Simulation summary

## (11-20)-oriented Cl6LiRbTe surface (#149), slab thickness = 6.6 Å
DFT-HSE06 results
ionization potential: 7.40 eV

## lithium chloride (LiCl), (110)-oriented film, around 12 angstroms thick, outermost lithium swapped out for sodium
DFT-PBEsol results
ionization potential: 5.12 eV

## (110)-oriented Cu2Ge3O8 surface (#12), slab thickness = 9.7 Å
DFT-r2SCAN results
remark: not the ground state
ionization potential: 6.66 eV

## zirconium iridium phosphide (ZrIrP) (#62), (100) face, slab thickness = 6.5 Å
r²SCAN+SOC results
ionization potential: 4.54 eV

## RbIrPoO6 (P312), (11-20) surface, 5.5 Å film
DFT-PBEsol results
ionization potential: 5.62 eV

## magnesium lead selenide (MgPbSe2) (#160), (11-20) face, slab thickness = 12.0 Å
DFT (LDA) results
ionization potential: 5.02 eV

## (100)-oriented BeCd2SeTe2 surface (#119), slab thickness = 10.6 Å
rev-vdW-DF2 results
ionization potential: 5.29 eV

## (100)-oriented CGe3Si2 surface (#119), film thickness: 3.7 Å, termination: H
DFT (LDA) results
ionization potential: 4.56 eV